First-principles data

conversion of adsorbed CHCHCHCH and adsorbed oxygen into adsorbed CHCHCHC and adsorbed OH on Mo(110) by optB88-vdW//rev-vdW-DF2 (remark: not checked against measurements) -> reaction energy (each species adsorbed separately) 0.75 eV
reaction Ru(dmbd)* → Ru(CH3C(CH)C(CH2)CH3)* + H* on Ru(10-15), dmbd: 2,3-dimethylbutadiene by RPBE//rev-vdW-DF2 (remark: this method puts whole depositions too far uphill) -> reaction energy (each species adsorbed separately) -0.12 eV
OH-terminated amorphous SiO2 (4.1 OH nm⁻²), reaction BuSH → SBu* + H* (by S-H scission, opening one of the surface's Si-O bonds; BuSH = butanethiol), surface cell area 1.45 nm² by ωB97M-V//r²SCAN+rVV10 (remark: not checked against measurements; one patch of a glass that a learned potential made; the slab has a lower form) -> reaction energy (from the separated reactants to the adsorbed products) -0.25 eV
the reaction Rh(cyclo[CCH2CH2CHCHCH2CH2CH])* → Rh* + cyclo[CCH2CH2CHCHCH2CH2CH]* on Rh(211) by rev-vdW-DF2 (remark: this method puts whole depositions too far uphill) -> reaction energy (each species adsorbed separately) 0.20 eV